amorphous indium gallium zinc oxide with an atomic ratio of In:Ga:Zn = 1:1:2, O atom (neighbours Zn at 1.83 Å (which has 4 O), Zn at 1.91 Å (4 O), Zn at 1.92 Å (4 O)), defect-free quenched configuration #1, spectral broadening 1 eV, measured ZnO peak used as the energy calibration standard by r2SCAN with half a core hole (remark: such values missed their lab check; a learned potential made the glass) → O K-edge absorption onset at a cross section of 0.25 Mb 531.47 eV, center of gravity of the O K-edge absorption from 528 to 548 eV 538.82 eV, E_peak (O K-edge XAS, peak 1 of 5) 533.7 eV, hν at the 2nd of 5 O K-edge absorption maxima 536.0 eV, O K-edge absorption peak energy (3rd of 5 peaks) 537.5 eV, O K-edge XANES peak energy (peak 4 of 5) 539.3 eV
initially bare amorphous InGaZnO4 surface at hydrogen coverage of 6.9 atoms nm⁻², reaction H(g) → H(surface), 1.16 nm^2 surface supercell by HSE06//r2SCAN+rVV10 (remark: not checked against measurements; a rebuilt layer, which a real surface needn't reach; one patch of a glass that a learned potential made) → mean energy change of the reaction on going from zero to this coverage -2.79 eV
polar orthorhombic ZrO2 whose cation sites are 6.25% Al and 3.12% Ge, with 1.56% of the O sites vacant to compensate, zero stress, single Zr29Al2GeO63 SQS, single domain, axis 1 ∥ long axis, axis 3 ∥ P (fluorite reference) by DFT (LDA) (remark: not checked against measurements; the polar phase is strongly distorted) → piezoelectric coefficient d33 -3.0 pm/V, piezoelectric coefficient d31 -0.1 pm/V, piezoelectric coefficient d32 -6.4 pm/V, piezoelectric coefficient d15 -4.5 pm/V, piezoelectric coefficient d24 16.6 pm/V, film piezoelectric modulus d33,f under substrate clamping, along c -5.33 pm/V
F/a-SiO2 at 4.1 F atoms nm⁻², C atom (in C4H8O; bonded to 3 H and C) of reacted butanal (inserted into a surface Si-O bond), adsorption density 0.69 nm⁻² by r2SCAN+rVV10 (remark: one small patch, and a learned potential made the glass; the surface is metastable, as it has a lower form; other products may be lower) → carbon–hydrogen bond length 1.09 Å, bond length d(C-C) 1.52 Å, height h above the top non-H atom of the adsorbate-free slab 2.7 Å
gas-phase reaction SiCl2(py) → SiCl2 + pyridine, py: pyridine by a collision-limit estimate on r2SCAN-D4//PBE0-D3(BJ) (remark: not checked against measurements) → common logarithm of an upper bound on the high-pressure-limit rate constant in s⁻¹ at 200 °C 6.8, common logarithm of an upper bound on the high-pressure-limit rate constant in s⁻¹ at 300 °C 8.8, common logarithm of an upper bound on the high-pressure-limit rate constant in s⁻¹ at 400 °C 10.2
SiH3Cl adsorbed on Ir(111), with a quarter layer of O in fcc hollows (2×2), coverage 0.98 per nm², intact by r2SCAN+rVV10 (remark: not checked against measurements; at best metastable, as a reacted form is lower in r2SCAN+rVV10) → adsorption energy (negative if bound) -0.73 eV
the gas-phase dissociation CrCl3 → CrCl2 + Cl by B2GP-PLYP-D3(BJ)//ωB97X-D3(BJ) (remark: not checked against measurements) → BDE(0 K) 2.87 eV
orthorhombic Ta3N5, W incorporated on the Ta sublattice (W_Ta), Wyckoff position 8f, coordinated by 6 N at 2.09 Å on average by DFT-HSE06 (remark: spin-orbit coupling matters here, and is left out; less sure for a partly filled d or f shell) → (1+/0) charge transition level above the VBM 2.19 eV, (1+/0) charge transition level below the CBM 0.08 eV